Simulation summary

Task: estimate the r²SCAN+rVV10 result for a substrate-free ZrO<sub>2</sub> film 8 cation layers thick, cut parallel to the (100) plane of the tetragonal P42/nmc crystal (orientation given for a 3.6 × 3.6 × 5.2 Å bulk cell, each surface with 3 NH in place of 3 O per 37 Å²) (remark: not checked against measurements; it may have no barrier to the lower form; sensitive to the arrangement of H; only metastable).
Answer: relaxation of the metal-layer spacing d_1,2 compared with the bulk crystal (first layer on the side with the higher vacuum energy level) -13.1 %, relaxation of the metal-layer spacing d_2,3 compared with the bulk crystal (first layer on the side with the higher vacuum energy level) 3.6 %, relaxation of the metal-layer spacing d_3,4 compared with the bulk crystal (first layer on the side with the higher vacuum energy level) 1.6 %, relaxation of the metal-layer spacing d_4,5 compared with the bulk crystal (first layer on the side with the higher vacuum energy level) -1.6 %, relaxation of the metal-layer spacing d_5,6 compared with the bulk crystal (first layer on the side with the higher vacuum energy level) 1.0 % and relaxation of the metal-layer spacing d_6,7 compared with the bulk crystal (first layer on the side with the higher vacuum energy level) 5.4 %

Task: estimate the r²SCAN+rVV10 result for a substrate-free HfO<sub>2</sub> film 16 cation layers thick, cut parallel to the (100) plane of the tetragonal P42/nmc crystal (indices in the a, b, c = 3.6, 3.6, 5.2 Å setting, adsorbate-free) (remark: this method missed its lab check).
Answer: Δd_1,2/d<sub>bulk</sub> (cation layers counted from the surface, average of both surfaces) -33.3 %, Δd_2,3/d<sub>bulk</sub> (cation layers counted from the surface, average of both surfaces) 34.7 %, Δd_3,4/d<sub>bulk</sub> (cation layers counted from the surface, average of both surfaces) -20.2 %, Δd_4,5/d<sub>bulk</sub> (cation layers counted from the surface, average of both surfaces) 17.4 %, Δd_5,6/d<sub>bulk</sub> (cation layers counted from the surface, average of both surfaces) -10.2 % and Δd_6,7/d<sub>bulk</sub> (cation layers counted from the surface, average of both surfaces) 7.7 %

Task: estimate the r²SCAN+rVV10 result for a freestanding (111)-oriented Hf<sub>0.5</sub>Zr<sub>0.5</sub>O<sub>2</sub> thin film 5 cation layers thick, cut from the ferroelectric orthorhombic Pca2_1 phase (polar axis along [001], Hf and Zr ordered in alternate layers, 1×2 supercell, F⁻ adsorbates (positive face) paired with substitutional F_O (negative face), 1 of each per 91 Å²) (remark: not checked against measurements).
Answer: expansion (+) or contraction (−) of the 1–2 cation layer spacing relative to bulk (numbering starts at the face the polarization points toward) 0.2 %, expansion (+) or contraction (−) of the 2–3 cation layer spacing relative to bulk (numbering starts at the face the polarization points toward) 0.1 %, expansion (+) or contraction (−) of the 3–4 cation layer spacing relative to bulk (numbering starts at the face the polarization points toward) 0.2 % and expansion (+) or contraction (−) of the 4–5 cation layer spacing relative to bulk (numbering starts at the face the polarization points toward) -0.2 %

Q: What does r²SCAN+rVV10 give for a wurtzite GaN (0001) slab model (space group P63mc, 10 cation layers, no substrate) (bare surfaces) (remark: this method missed its lab check; the relaxation didn't fully converge)?
A: The expansion (+) or contraction (−) of the 1–2 cation layer spacing relative to bulk (numbering starts at the face the polarization points toward) is 1.7 %, the expansion (+) or contraction (−) of the 2–3 cation layer spacing relative to bulk (numbering starts at the face the polarization points toward) is -0.1 %, the expansion (+) or contraction (−) of the 3–4 cation layer spacing relative to bulk (numbering starts at the face the polarization points toward) is -0.2 %, the expansion (+) or contraction (−) of the 4–5 cation layer spacing relative to bulk (numbering starts at the face the polarization points toward) is -0.3 %, the expansion (+) or contraction (−) of the 5–6 cation layer spacing relative to bulk (numbering starts at the face the polarization points toward) is -0.3 % and the expansion (+) or contraction (−) of the 6–7 cation layer spacing relative to bulk (numbering starts at the face the polarization points toward) is -0.4 %.

Task: estimate the r²SCAN+rVV10 result for a free-standing (101) film of 4 cation layers cut from anatase (I41/amd) TiO2 (at +2% biaxial strain, bare) (remark: this method missed its lab check).
Answer: Δd_1,2/d<sub>bulk</sub> (cation layers counted from the surface, average of both surfaces) 0.4 % and Δd_2,3/d<sub>bulk</sub> (cation layers counted from the surface, average of both surfaces) -0.4 %

Task: estimate the r²SCAN+rVV10 result for a free-standing (10-10) film of 6 cation layers cut from wurtzite (P63mc) ZnO (2×1 cell, with 3 H2O taken up on each face per 34 Å² cell) (remark: not checked against measurements).
Answer: Δd_1,2/d<sub>bulk</sub> (cation layers counted from the surface, average of both surfaces) 0.3 %, Δd_2,3/d<sub>bulk</sub> (cation layers counted from the surface, average of both surfaces) 0.1 % and Δd_3,4/d<sub>bulk</sub> (cation layers counted from the surface, average of both surfaces) 0.0 %